First-principles data

According to PBEsol, MgSe₇Y₄ in Cm (uniaxial strain ε = +3% along [010]) has a cell length a of 12.89 angstrom, a lattice parameter b of 4.037 angstrom, a unit-cell parameter c of 11.79 angstrom, a calculated density of 5.238 g/cm^3, an average distance from each atom to its closest neighbor of 2.768 angstrom and a minimum distance from Mg to its nearest neighbors of 2.654 angstrom. According to r2SCAN, Ni₈Sn in I4/mmm (ε_biax = -3% in the (001) plane) has a cell length a of 7.345 angstrom, a unit-cell parameter c of 3.713 angstrom, a calculated density of 9.752 g/cm^3, an average distance from each atom to its closest neighbor of 2.384 angstrom, a minimum distance from Ni to its nearest neighbors of 2.333 angstrom and a maximum first-shell bond length around nickel of 2.582 angstrom.